{"formula": "orthorhombic Al1 As2 B1", "sg": "I212121, orthorhombic", "xc": "HSEsol", "computed widest gap near the Fermi level [eV]": 1.512, "computed gap between filled and empty levels [eV]": 1.512}
{"formula": "CoCu2", "sg": "I4/mmm", "case": "(110) surface, 8.7 Å film", "xc": "RPBE", "density of states within about 0.2 eV of the Fermi level [states/eV per atom]": 0.802, "spin polarisation near the Fermi level [%]": -67.97, "largest spin moment on one atom [μB]": 1.785}
{"formula": "hexagonal N1 W1", "sg": "P63mc, hexagonal", "case": "(10-10)-oriented surface, 7.5 Å film", "xc": "DFT-PBEsol", "surface energy [J/m²]": 1.62}
{"formula": "hexagonal Co1 Fe1", "sg": "P-6m2, hexagonal", "case": "(11-20)-oriented surface, 3.6 Å film", "xc": "DFT-PBEsol", "density of states within about 0.2 eV of the Fermi level [states/eV per atom]": 1.113, "spin polarisation near the Fermi level [%]": -53.03}
{"formula": "monoclinic Ge1 N4 Si2", "sg": "P21/m, monoclinic", "case": "neutral N(i) center, 28-atom cell, from the pure elements", "xc": "DFT-PBEsol", "formation energy [eV]": 4.80}
{"formula": "hexagonal Mg2 Sn1", "sg": "P-62m, hexagonal", "case": "(10-10)-oriented surface, 14.6 Å film", "xc": "AM05", "density of states within about 0.2 eV of the Fermi level [states/eV per atom]": 0.452}
{"formula": "rhombohedral Ni1 Pd1", "sg": "R-3m, rhombohedral", "case": "(10-10)-oriented surface, 4.6 Å film", "xc": "MACE-MPA-0 (machine-learned potential)", "surface energy [J/m²]": 1.61}
{"formula": "trigonal In3 P1 Sb2", "sg": "P3m1, trigonal", "case": "Cd(In) center (next to 1 P and 3 Sb), 1 in 12", "xc": "PBE+D3(BJ)", "density of states within about 0.4 eV of the Fermi level [states/eV per atom]": 0.147}